With optB88-vdW//r²SCAN+rVV10, we obtain for the reaction [C4H9S]* + AlCl3 → Cl* + [C4H9S]AlCl2 at a full inhibitor layer of butanethiol (bound by BuSH → C4H9S* + ½ H2; 5.7 per nm²) on Ru(0001) (clean surface) (1.57 nm² supercell) (remark: not checked against measurements; the separated products may be too high) a reaction energy (from the separated reactants to the separated products) of 1.44 eV.